DFT results

crystal, space group, case, functional, conduction band minimum below the vacuum level [eV]
Cu2MgSSiTe3, No. 8, "(001) slab, terminated by a half layer of Cu over 2 Te, from the bulk band edges", r2SCAN+rVV10, 3.54
Bi3AsTe3, P21/m, "(001) surface, ending in Te over BiTe, from the bulk band edges", r2SCAN+rVV10, 4.54
Ca2NiPtO6, C2/m, "(20-1) surface, ending in half a plane of Ni over 2 O, from the bulk band edges", r2SCAN, 4.49
BaO17Si5Y4, No. 11, "(010) slab, terminated by a half layer of O over O and Y, from the bulk band edges", r2SCAN, 1.60
AuK2Sb, No. 63, "(110) slab, terminated by a half layer of K over Sb, from the bulk band edges", HSE06, 1.28
BaNb2O6, Pbam, "(100) surface, ending in O over O and O, from the bulk band edges", HSE06, 3.13
Ba2Si, Pnma, "(100) surface, ending in Ba over Ba, from the bulk band edges", r2SCAN, 1.70
quartz-type BAsO4, P3121, "(10-10) surface, ending in O over half a plane of O, B (out of BAs), As (out of BAs), half a plane of O, O and O, from the bulk band edges", r2SCAN, 4.58
MnSO3·3H2O, P21/c, "(010) surface, ending in O (out of O2H) over H, H, OH (out of O2H) and S, from the bulk band edges", r2SCAN+U+rVV10, 1.06
GeIn4S4, No. 205, "(110) slab, terminated by a half layer of In2Ge2S2 over In, from the bulk band edges", r2SCAN, 4.45
Ba2CoO6W, No. 225, "(100) slab, terminated by O over 2 Ba, from the bulk band edges", r2SCAN+U, 0.94
sillenite Bi12GeO20, -, "(310) slab, terminated by Bi (out of Bi2O3) over a half layer of O, 3 O, a half layer of O, O, BiO3 (out of Bi2O3) and BiO, from the bulk band edges", HSE06, 2.18
dolomite-type B2CaO6Sn, -, "(0001) slab, terminated by a half layer of Ca over BO3, from the bulk band edges", HSE06, -0.03
GdKNaNbO5, No. 129, "(101) slab, terminated by a half layer of Na over 2 O, from the bulk band edges", HSE06, 0.23
Cl3Cs2O3Re, No. 62, "(101) slab, terminated by 2 Cl over CsCl, from the bulk band edges", r2SCAN+rVV10, 4.25
CrF6In, No. 148, "(11-20) slab, terminated by F over F and F, from the bulk band edges", HSE06, 5.21